DFT results

[r²SCAN] WV2O5N (space group Cm), middle pair (remark: doubtful: the cells may differ in a second way, such as a distortion that only some of them made, so their differences needn't come from the stated change): binding energy E_b of the defect pair (negative for attraction) = 0.030 eV
[r2SCAN+rVV10] Ta2TiVFe2 (space group C2/m): calculated energy gap = 0.00 eV
[HSE] Pt3Sn4 (space group R-3m), Sn-site Pb (Pb_{Sn}) (7-fold site), doped with 6.25% lead: electronic density of states near the Fermi level (within about 0.4 eV) = 0.276 states/eV per atom
[r2SCAN+SOC] NbO (space group Pm-3m), Nb-site Ce (Ce_{Nb}), 1 out of 12: electronic density of states near the Fermi level (within about 0.4 eV) = 0.443 states/eV per atom